Formula & Space group & Functional & Result \\
\hline
YSc3Rh2 & Pmc21 & r2SCAN & electronic DOS at the Fermi energy 0.93 per eV per atom \\
ZrTiSb & I4/mmm & r2SCAN & Ti quadrupolar coupling constant C$_Q$ (absolute value) 17.5 MHz; highest ν$_{NQR}$(Ti) 3.76 MHz; main component V$_{zz}$ of the EFG tensor at Sb 1.22 ×10²¹ V/m²; asymmetry parameter η of the Sb EFG tensor 0.28; Sb quadrupolar coupling constant C$_Q$ (absolute value) 16.1 MHz; highest ν$_{NQR}$(Sb) 4.75 MHz \\
tetragonal YFeGe & I4/mmm & r2SCAN & electronic DOS at the Fermi energy 0.55 per eV per atom \\
monoclinic AgCuBr$_4$ & C2/c & r2SCAN+rVV10 & heat of formation -0.35 eV/atom \\